Computed values

Q: What does DFT (PBEsol) give for zinc-blende GeC (F-43m) (+2% biaxial strain in the (001) plane, other dimensions held)?
A: The computed smallest direct gap is 2.935 eV.